Simulation summary

HfCrSi (Pnma) by DFT-r2SCAN => Néel transition temperature 1050 K
Sr<sub>3</sub>NiRu<sub>2</sub>O<sub>9</sub> (P-3m1) by DFT-r2SCAN => Néel transition temperature 279 K, molecular-field ordering temperature 463 K, Curie–Weiss θ -88 K, width of the magnon spectrum 200 meV, maximum magnon velocity 16 km/s
Sr2La2CuMnO8 (C2/m) by DFT-r2SCAN => Néel transition temperature 139 K, molecular-field ordering temperature 380 K, Curie–Weiss θ -151 K, width of the magnon spectrum 386 meV, maximum magnon velocity 30 km/s
TiNbMnFe (P4mm) by DFT-r2SCAN => Néel transition temperature 356 K, molecular-field ordering temperature 451 K, width of the magnon spectrum 297 meV, maximum magnon velocity 30 km/s, minimum spin-wave velocity 17 km/s
NaVTcS<sub>3</sub> (P-1) by DFT-r2SCAN => Néel transition temperature 155 K, molecular-field ordering temperature 663 K
Cr<sub>2</sub>AlB<sub>2</sub> (P4/mbm) by DFT-r2SCAN (remark: The state that began with all its spins parallel has moments of quite other sizes, and lies 4.0 meV per spin above this order in r2SCAN, which is far less than in the model. So its spins don't follow the model, and none of these values can be relied on) => Néel transition temperature 50 K, Curie–Weiss θ -46 K
MgCoRhGa (F-43m) by DFT-r2SCAN => Néel transition temperature 460 K, maximum magnon velocity 190 km/s
CoNb<sub>4</sub>S<sub>8</sub> (P6<sub>3</sub>/mmc) by DFT-r2SCAN => Néel transition temperature 183 K, molecular-field ordering temperature 247 K, Curie–Weiss θ 55 K, width of the magnon spectrum 78 meV, maximum magnon velocity 23 km/s
CaRu<sub>2</sub>O<sub>6</sub> (Pnma) by DFT-r2SCAN => Néel transition temperature 345 K, molecular-field ordering temperature 554 K, width of the magnon spectrum 131 meV, maximum magnon velocity 41 km/s
Zr2Cr2Si2C (C2/m) by DFT-r2SCAN (remark: The state that began with all its spins parallel has moments of quite other sizes, and lies 70 meV per spin above this order in r2SCAN, which is far less than in the model. So its spins don't follow the model, and none of these values can be relied on) => Néel transition temperature 351 K, width of the magnon spectrum 372 meV
Ta<sub>2</sub>Co<sub>2</sub>Au (P4/mbm) by DFT-r2SCAN (remark: The state that began with all its spins parallel has moments of quite other sizes, and lies 22 meV per spin above this order in r2SCAN, which is far less than in the model. So its spins don't follow the model, and none of these values can be relied on) => Néel transition temperature 223 K, Curie–Weiss θ -4.3 K
Ba<sub>3</sub>CoC<sub>4</sub> (C2/m) by DFT-r2SCAN => Néel transition temperature 198 K, maximum magnon velocity 77 km/s